DFT results

[PET-OMat-S (machine-learned potential)] tetragonal Au₂AgZn (No. 123), at 6 GPa: average volume per atom = 16 Å3/atom
[r²SCAN+SOC] La4GaPS2 (P2/m), on the lattice of Y4GaPS2: DOS near E_F (about ±0.2 eV) = 0.339 states/eV per atom
[r²SCAN] tetragonal Be₂CdHgS₄ (No. 82): lowest Γ-point phonon frequency excluding acoustic modes (imaginary reported as negative) = 58.98 1/cm
[MACE-MPA-0 (machine-learned potential)] orthorhombic CsRbC₂N₂ (No. 25) (remark: doubtful: the cell and its end members may not have kept one structure): formation energy referenced to the Pmmn phases of RbCN and CsCN = 13.69 meV/atom
[r²SCAN+SOC] FeAl (Imma), at 2 GPa: net magnetization = 1.1 Bohr magnetons per atom
[r²SCAN] InB3As4 (R3m), at 10 GPa (remark: without LO-TO splitting): highest Γ-point phonon frequency = 740 1/cm
[r²SCAN] MoW2N6 (C222): calculated direct gap E_g,dir = 1.104 eV
[HSE06] orthorhombic Ta₅Sn (No. 65) (remark: without LO-TO splitting): highest Γ-point phonon frequency = 211 1/cm
[SevenNet-0+D3(BJ) (machine-learned potential)] tetragonal CdHgS₂ (No. 122), +1.5% biaxial (100) strain at constant perpendicular cell length: lowest Γ-point phonon frequency excluding acoustic modes (imaginary reported as negative) = 24.82 1/cm
[r²SCAN] orthorhombic Hg₅STe₄ (No. 44): theoretical density = 7.685 g/cc, mean nearest-neighbor separation = 2.723 Å, length of lattice vector a = 4.563 Å, b-axis length = 22.84 Å, unit cell dimension c = 6.409 Å, average nearest-neighbor distance at the 4-coordinate Hg site = 2.794 Å
[r²SCAN] corundum-type vanadium trioxide (No. 167), -2.4% biaxial strain parallel to (101̄0): DOS near E_F (about ±0.2 eV) = 0.382 states/eV per atom, spin polarization near E_F = 100 %, largest local magnetic moment (spin contribution) = 1.634 μ_B, energy difference ΔE with respect to the unstrained lattice = 5.202 meV/atom, direction-averaged in-plane stress σ_ip (positive for tension) = -5.446 GPa; vs experimental value: unstrained V2O3 (R-3c): ordered moment 1.2 μB (for V)
[PBEsol] hexagonal TiNbSiC (No. 187), using the TiNbGaC cell parameters: ab-plane electron-phonon resistivity at 300 K = 20.49 μΩ-cm, phonon-limited resistivity along the c axis at 300 K = 48.90 μΩ-cm, electron-phonon coupling strength λ = 0.480, electron MFP at 300 K = 5.485 nm